{"compound": "perovskite KNbO3", "system": "(110) film at +2% biaxial strain, space group Cm, pseudocubic axes a ≤ b", "method": "PBEsol on r²SCAN+rVV10 geometries", "remark": "not checked against measurements; functionals give different space groups; one mode may be slightly unstable", "mean O Born charge Z* parallel to a [e]": -3.00, "mean oxygen dynamical effective charge along the b axis [e]": -3.00, "mean Born effective charge Z*_cc of O [e]": -2.72}
{"compound": "TiO2:In (rutile, 2 In_Ti + 1 V_O in 24 f.u.)", "system": "lowest-energy configuration found, relaxed to zero stress, space group P1, parent rutile axes with a ≤ b", "method": "PBEsol on r²SCAN+rVV10 geometries", "remark": "not checked against measurements; the rutile cell can't hold a distortion that may lower it", "mean O Born charge Z* parallel to a [e]": -2.89, "mean oxygen dynamical effective charge along the b axis [e]": -2.87, "mean Born effective charge Z*_cc of O [e]": -3.49}
{"compound": "perovskite CaTiO3 with 4 Ba for Ca and 4 Hf for Ti in 8 formula units", "system": "one quasi-random cell, stress-free, space group P1, pseudocubic axes a ≤ b ≤ c", "method": "PBEsol on r²SCAN+rVV10 geometries", "remark": "not checked against measurements", "mean O Born charge Z* parallel to a [e]": -2.90, "mean oxygen dynamical effective charge along the b axis [e]": -2.88, "mean Born effective charge Z*_cc of O [e]": -2.73}